Crystal & Space group & Case & Method & Remark & Result \\
\hline
B2 nickel monoaluminide & Pm-3m, cubic & point defect Ir_{Al} & r2SCAN meta-GGA & not checked against measurements & trace of the relaxation volume tensor 1.8 Å³; slope of the defect formation energy versus biaxial strain in the (001) plane (tensile positive) -15 meV/%; dE_f/dε (uniaxial stress ∥ [100], tensile ε > 0) -4 meV/% \\
amorphous In-Ga-Zn oxide (In:Ga:Zn = 3:1:1) & - & O atom (neighbours Zn at 1.98 Å (which has 5 O), Zn at 2.05 Å (5 O), In at 2.08 Å (5 O), In at 2.46 Å (6 O)), defect-free, quenched sample 1, 1 eV broadening, energy scale calibrated to ZnO's measured peak & r²SCAN with half a core hole & not checked against measurements; a learned potential made the glass & σ_peak (O K-edge absorption, 1st of 3 peaks) 1.18 Mb; oxygen K-edge photoabsorption cross section at peak 2 of 3 0.75 Mb; O K-edge XANES intensity at the top of peak 3 of 3 (as a cross section) 0.47 Mb \\